DFT results

According to PBEsol, the (11-20) surface of PtPd2Ni4 in R3m (5.3 Å film) has a density of states N(E) averaged over approximately EF ± 0.2 eV of 1.791 states/eV per atom, a spin polarization ratio near the Fermi energy of -77.84 % and a maximum atom-resolved spin moment of 0.946 μ_B. According to LDA, Se incorporated on the Te sublattice (3-fold site) in Sn2Te3 in R-3m, rhombohedral (1 out of 21) has a density of states N(E) averaged over approximately EF ± 0.4 eV of 0.489 states/eV per atom. At the HSE06 level, a (100)-oriented film of SrAg2GaS4 (~10 Å thick, indexed on the ordered crystal's axes, outermost S replaced by Te) shows a density of states N(E) averaged over approximately EF ± 0.2 eV of 0.382 states/eV per atom. According to HISS, the Fe5Sn (10-10) surface in P-3m1, trigonal (film thickness 3.5 Å) has a net spin moment of 2.68 μB/atom.